First-principles data

LDA gives Te substituting for Sb (next to 1 Al and 3 In) in InAl5P4Sb2 (P3m1) (1 in 6) (remark: doubtful: it includes the strain energy of another functional's geometry) a ΔE_sub of -0.13 eV. HSE gives Se substituting for O in Y2BiO2 (I4/mmm) (1 in 10) (remark: doubtful: it includes the strain energy of another functional's geometry) a ΔE_sub of 5.81 eV. r²SCAN predicts that the (010) surface of TaVWSi6 (Fmm2) (7.9 Å film) has a N(E) within ~0.2 eV of E_F of 0.560 states/eV per atom. HSE predicts that a silicon dopant on a germanium site (SiGe) in Sr3HfGe2O9 (No. 164) (1 of 6 replaced) has a theoretical largest gap near E_F of 4.432 eV and a theoretical HOMO-LUMO gap of 4.432 eV.